When GaSb3STe5 (R3m) is calculated with MS2, the calculated bandgap is 0.00 eV. When rhombohedral In₂Ga₅P₆Sb (R3m) is calculated with PET-OMAD-S (machine-learned potential), the lowest optical phonon frequency at Γ (imaginary shown as negative) is 23.73 1/cm. We ran PBEsol on trigonal HfTi₂SiC₄ (P3m1) (remark: doubtful) and found that its average high-frequency dielectric constant is 18.16 and its direction-averaged n(0) is 4.261. When monoclinic Cs₂RbInF₄ (P2/m) is calculated with HSE06, the crystal density is 4.486 g/cm3, the mean nearest-neighbour (NN) spacing is 2.876 Å, the unit cell dimension a is 7.156 Å, the unit-cell edge length b is 4.141 Å, the lattice constant c is 7.167 Å and the lattice angle β of the conventional cell is 109.1 degrees. When monoclinic CsMg₂Cl₅ (C2) is calculated with PET-OMat-S (machine-learned potential), the atomic volume is 35.0 Å³/atom. When Mg2STe (R3m) is calculated with r²SCAN, the unit cell dimension a is 4.269 Å, the lattice constant c is 21.10 Å, the crystal density is 3.115 g/cm3, the mean nearest-neighbour (NN) spacing is 2.539 Å and the minimum nearest-neighbour distance for Mg is 2.444 Å. When MnPd2Sn (Fm-3m) is calculated with optB86b-vdW, the magnetization M is 1.03 μB/atom. Experiment gives it a saturation moment per atom of 1.06 μB (L21, spontaneous magnetisation at 4.2 or 5 K). We ran PBEsol on trigonal TiSi₅C₆ (P3m1) (remark: without LO-TO splitting) and found that its top zone-centre optical mode is 898 1/cm. When tetragonal ordered CaSe₀.₈Te₀.₂ (I4/m) ((001) biaxial strain, ε_∥ = -3%, ε_⊥ = 0) is calculated with WC, the strain energy is 21.97 meV per atom and the mean in-plane normal stress in the tension-positive convention is -4.750 GPa. We ran rMS-RPBEl on La2PAs (R-3m) and found that its atomic volume is 28.8 Å³/atom. We ran r²SCAN+D3(BJ) on 3R-WS2 (R3m) (+0.5% uniaxial strain along [11-20]) and found that its mean transverse normal strain is -0.111 %. We ran HSE03 on cubic Ca₃AlO (Pm3̄m) (+1% [110] uniaxial strain) (remark: doubtful: the k-mesh, or the interpolation on it, may be too coarse) and found that its atomic volume is 22.8 Å³/atom. We ran HSE06 on CaCd2ZnS4 (R3m) (on the lattice of CaCd2ZnSe4) and found that its mean nearest-neighbour (NN) spacing is 2.598 Å and its S-site bond length averaged over the 4 nearest neighbours is 2.662 Å. When monoclinic Ag₂HgSnS₃Se (Cm) (+1% [010] uniaxial strain) is calculated with PET-MAD-S 1.6 (machine-learned potential), the atomic volume is 25.6 Å³/atom. We ran PBEsol on tetragonal Li₂AlGaSe₄ (I4̄) and found that its atomic volume is 22.9 Å³/atom. We ran r²SCAN on monoclinic SrSi₄O₉ (C2) and found that its conduction-band effective mass is 0.59 m_e.